Computed values

At the DFT (PBEsol) level, a neutral Al-on-As antisite in Al2AsP (P-4m2) (32-atom cell) shows a mean outward shift of the defect site's first shell of neighbours of 0.094 Å and a largest shift of a host atom of 0.178 Å.
According to DFT-LDA, the (110) surface plane of zinc-blende TaC (d_slab = 11.8 Å) has a work function of 4.41 eV. Experiment gives TaC (Fm-3m) a work function of 3.8 eV.
According to SevenNet-l3i5 (machine-learned potential), ordered Sn₀.₅Si₀.₅HfO₄ (Imm2, #44) has a shear modulus (Hill average) of 93.09 GPa, a Young's modulus (Hill average) of 242.1 GPa, a highest zone-centre vibration of the computed cell of 808.2 cm⁻¹, an energy of mixing from SnSi3O8 and SnHf3O8 in the Immm structure of 61.45 meV/atom, a Poisson's ratio (Hill average) of 0.300 and a longitudinal speed of sound in a polycrystal of 6.548 km/s.
According to r2SCAN meta-GGA, the (101̄0) surface plane of NbC (P6₃/mmc, #194) (d_slab = 5.4 Å) has a work function of 3.81 eV. When NbC (Fm-3m) is measured, the work function is 3.8 eV.
According to DFT (PBEsol), N substituting for O (site 1 of 5) in W3MoO12 (Amm2) (1 in 24) has a computed widest gap near the Fermi level of 0.365 eV and a computed gap between filled and empty levels of 0.000 eV.
According to r2SCAN meta-GGA, the (100) surface of CaMnBi2 (P4/nmm) (9.1 Å film) (remark: not the ground state) has a net moment of 0.99 μB/atom.
At the DFT (PBE) level, a (110) thin film of InP (roughly 12 Å in thickness, outermost P sites occupied by N) shows an electron affinity of 4.49 eV.
At the DFT (PBE) level, alpha-MgH₂ shows a lattice constant a of 4.504 Å, a lattice constant c of 3.008 Å, a density of 1.432 g/cm³, a mean distance to the nearest neighbour of 1.939 Å and a shortest distance between two atoms of 1.939 Å. Experimentally, it has a = 4.501, c = 3.01 Å (α, rutile) and a density of 1.45 g/cm³ (tetragonal, 298 K).